Computed values

crystal	space group	method	theoretical band gap [eV]
trigonal LuCoTeO6	P312, No. 149	HSE06	4.56
cubic thallium tantalum selenide	P-43m, No. 215	HSEsol	3.83
rhombohedral Pb2Bi4Sb2Te11	R3m, No. 160	HSE06 with spin-orbit coupling	0.13
orthorhombic chlorotrifluoromethane	Cmc21, No. 36	HSE06	8.44